Simulation summary

With HSE06, we obtain for a rhenium-on-silicon substitution (ReSi) in 4H-SiC (P6₃mc) (polytype: 4H, site: Si (k), charge: +2, electron spin: 1/2, defect point group: ~C1) a total carbon spin population of 0.12 electrons, a total rhenium spin population of 0.70 electrons and a total silicon spin population of 0.17 electrons.